Calculations on the etch step *OH + *OH → *O + H2O(g) (H2O forming from OH and a neighbouring OH; once the site has reacted with 2 HCl) on bare bixbyite In2O3(111) (1.78 nm² cell) with RPBE//r2SCAN+rVV10 (remark: not checked against measurements; the initial surface may have a lower form) yield a reaction energy E_rxn with the separated products as the final state of 1.91 eV.